Simulation summary

Mg2RhGa [P63/mmc], Si substituting for Ga, 1 in 8 / GAM / density of states within about 0.4 eV of the Fermi energy 0.478 states/eV per atom
HfZrMoZn [No. 99], (110) surface plane, t_film = 9.5 Å / r2SCAN / E_surf 2.00 J m-2
Ca3ZnAl3Sn2 [No. 157] / r2SCAN / density of states within about 0.4 eV of the Fermi energy 0.320 states/eV per atom
YScCu [No. 107], neutral vacant Sc site (Va_{Sc}), 27-atom simulation cell / r2SCAN+SOC / density of states within about 0.4 eV of the Fermi energy 1.007 states/eV per atom
SrAu2ZnSn [No. 119], (100) surface plane, t_film = 11.0 Å / r2SCAN / average nearest-neighbor distance 2.798 Å / film thickness (nucleus to nucleus) 9.577 Å / minimum interatomic distance 2.589 Å
CdHg2C3N6 [No. 12] / PBEsol (remark: doubtful) / hole effective mass m_h* harmonically averaged over directions 0.720 m_0
Hg2ZnSTe2 [No. 8], substitutional Sb on the Te site (Sb_{Te}) (site 2 of 4), substitution level 1/12 / PBEsol (remark: doubtful) / total spin magnetic moment of the cell 0.136 μB / largest local magnetic moment (spin contribution) 0.020 μB
Co2GaAl [No. 225] / r2SCAN / density of states within about 0.2 eV of the Fermi energy 0.498 states/eV per atom / ⟨v_F⟩ 2.858 10⁵ m/s
BaPdGa6 [No. 123] / r2SCAN / density of states within about 0.4 eV of the Fermi energy 0.296 states/eV per atom
CaLaAsSe [No. 160], (11-20) surface plane, t_film = 8.6 Å / HISS / EA 2.70 eV
Pt4Ag [C2/m], (001) surface, 12.0 Å film / r2SCAN / work function 5.75 eV
TiMn2O6 [No. 162], (10-10) surface plane, t_film = 4.1 Å / PET-OMat-S (machine-learned potential) (remark: not the ground state) / E_surf 1.77 J m-2